Crystal; Space group; Functional; Misfit strain for the best symmetry-preserving match to MgO(001) [%]; Minimal coincident interface area (MCIA) with MgO(001) at 2% tolerance [Å²]; Misfit strain for the best simple symmetry-preserving match to MgO(001) [%]; Lattice mismatch strain with the MgO(001) substrate at the best simple match [%]
D03 Fe3Ga; Fm-3m; r²SCAN; 2.6; 150; 2.6; 2.6
MnFeB2; I41md; r²SCAN; 1.2; 9; 1.2; 1.2
tetragonal Mn2Fe3B2; #141; r²SCAN; 2.5; 141; 2.5; 2.5
tetragonal FeB; #141; r²SCAN; 1.8; 9; 1.8; 1.8